Calculated properties

K2Au2Se3 (C2/c, No. 15) was studied in r2SCAN+rVV10, where its mean Bader atomic volume of potassium equals 22.1 Å^3, its mean Bader atomic volume of gold equals 29.6 Å^3 and its mean Bader atomic volume of selenium equals 32.9 Å^3.

SrPt2Sb2 (C2/m, No. 12) was studied in r2SCAN, where its mean Bader atomic volume of strontium equals 19.7 Å^3, its mean Bader atomic volume of platinum equals 25.1 Å^3 and its mean Bader atomic volume of antimony equals 25.2 Å^3.

Within r2SCAN, La2Mg2Ru (I4/mmm, No. 139) is found to have a mean Bader atomic volume of lanthanum of 25.5 Å^3, a mean Bader atomic volume of magnesium of 27.1 Å^3 and a mean Bader atomic volume of ruthenium of 26.7 Å^3.

Within r2SCAN, Ti8Mo2Mn (C2/m, No. 12) is found to have a mean Bader atomic volume of titanium of 13.7 Å^3, a mean Bader atomic volume of molybdenum of 25.0 Å^3 and a mean Bader atomic volume of manganese of 22.0 Å^3.

BaLaS2 (P63/mmc) was studied in r2SCAN+rVV10, where its mean Bader atomic volume of barium equals 28.2 Å^3, its mean Bader atomic volume of lanthanum equals 22.7 Å^3 and its mean Bader atomic volume of sulfur equals 31.2 Å^3.

Within r2SCAN, Cr2VS4 (C2/m, No. 12) is found to have a mean Bader atomic volume of chromium of 9.4 Å^3, a mean Bader atomic volume of vanadium of 10.4 Å^3 and a mean Bader atomic volume of sulfur of 22.0 Å^3.

Within r2SCAN, Ba3MgRu2O9 (P-3m1, No. 164) is found to have a mean Bader atomic volume of barium of 20.7 Å^3, a mean Bader atomic volume of magnesium of 4.7 Å^3, a mean Bader atomic volume of ruthenium of 9.7 Å^3 and a mean Bader atomic volume of oxygen of 12.2 Å^3.

Within r2SCAN, Sr2IrGa7 (P-4m2) is found to have a mean Bader atomic volume of strontium of 18.6 Å^3, a mean Bader atomic volume of iridium of 26.0 Å^3 and a mean Bader atomic volume of gallium of 19.7 Å^3.

K3Pu2ZrS6 (C2/m) was studied in r2SCAN+rVV10, where its mean Bader atomic volume of potassium equals 20.6 Å^3, its mean Bader atomic volume of plutonium equals 21.0 Å^3, its mean Bader atomic volume of zirconium equals 13.5 Å^3 and its mean Bader atomic volume of sulfur equals 31.1 Å^3.

Within r2SCAN, ZrNbAl6 (P4/mmm) is found to have a mean Bader atomic volume of zirconium of 16.3 Å^3, a mean Bader atomic volume of niobium of 20.7 Å^3 and a mean Bader atomic volume of aluminum of 16.0 Å^3.

AcAs2O6Cl (C2/c, No. 15) was studied in r2SCAN, where its mean Bader atomic volume of actinium equals 23.4 Å^3, its mean Bader atomic volume of arsenic equals 8.2 Å^3, its mean Bader atomic volume of oxygen equals 19.1 Å^3 and its mean Bader atomic volume of chlorine equals 30.5 Å^3.

ScMo2O6 (P21, No. 4) was studied in r2SCAN+U, where its mean Bader atomic volume of scandium equals 8.4 Å^3, its mean Bader atomic volume of molybdenum equals 10.1 Å^3 and its mean Bader atomic volume of oxygen equals 12.7 Å^3.

C12H13ClN2O4 (P-1) was studied in r2SCAN+rVV10, where its mean Bader atomic volume of carbon equals 9.3 Å^3, its mean Bader atomic volume of hydrogen equals 3.9 Å^3, its mean Bader atomic volume of oxygen equals 17.3 Å^3, its mean Bader atomic volume of nitrogen equals 14.5 Å^3 and its mean Bader atomic volume of chlorine equals 32.9 Å^3.

Within r2SCAN, MgTi2In3 (P4/mmm, No. 123) is found to have a mean Bader atomic volume of magnesium of 7.4 Å^3, a mean Bader atomic volume of titanium of 14.1 Å^3 and a mean Bader atomic volume of indium of 28.2 Å^3.

C6H8O4 (P1, No. 1) was studied in r2SCAN+rVV10, where its mean Bader atomic volume of carbon equals 8.2 Å^3, its mean Bader atomic volume of hydrogen equals 4.9 Å^3 and its mean Bader atomic volume of oxygen equals 16.0 Å^3.

beta-lithium nitride was studied in r2SCAN, where its mean Bader atomic volume of lithium equals 3.1 Å^3 and its mean Bader atomic volume of nitrogen equals 24.3 Å^3.